Simulation summary

LiMgAs (P4/nmm, #129) by r2SCAN+rVV10 => crystal density 2.98 g/cm³, E_compound − E_competing phases 21 meV per atom, cohesive energy of the solid 3.03 eV per atom